## GeSi4C (Cm)
LDA results
average volume per atom: 16.2 Å^3/atom

## HgCdTe2 (P-4m2)
PBEsol results
average volume per atom: 34.3 Å^3/atom

## Ta4N2PAs (P-6m2)
HSE06 results
average volume per atom: 13.5 Å^3/atom

## Mo4GeSn3 (P-43m)
PET-OMat-S (machine-learned potential) results
average volume per atom: 28.6 Å^3/atom

## Cu2CaSiSe4 (I-42m)
HSE06 results
average volume per atom: 23.5 Å^3/atom

## Ni4SnZr (F-43m), P = 2.5 GPa
r2SCAN results
average volume per atom: 13.3 Å^3/atom

## Sr4Te3 (R-3m), P = 1.5 GPa
r2SCAN results
average volume per atom: 39.4 Å^3/atom

## InCu2BTe4 (I-4)
r2SCAN results
average volume per atom: 25.9 Å^3/atom

## Ga2MnS2Se2 (P1)
r2SCAN results
average volume per atom: 23.5 Å^3/atom

## zirconium disulfide (R-3m), P = 0.5 GPa
r²SCAN+D3(BJ) results
average volume per atom: 22.9 Å^3/atom

## anti-ThCr2Si2-type BiLa2O2, ε_biax = +1.6% in the (001) plane
SevenNet-l3i5 (machine-learned potential) results
average volume per atom: 24.3 Å^3/atom

## NbAlSrBaO6 (F-43m)
r2SCAN results
average volume per atom: 12.3 Å^3/atom

## RbHI2 (I4/mcm)
r2SCAN results
average volume per atom: 38.2 Å^3/atom

## GaAg2ZnBa (I4mm)
PET-OMAD-S (machine-learned potential) results
average volume per atom: 22.4 Å^3/atom

## BaSb2B2O7 (R32)
r2SCAN results
average volume per atom: 13.8 Å^3/atom

## GeGaAsTe (P3m1)
LDA results
remark: doubtful: it relaxed to a cell whose proportions differ from the given one's by over 8%
average volume per atom: 25.4 Å^3/atom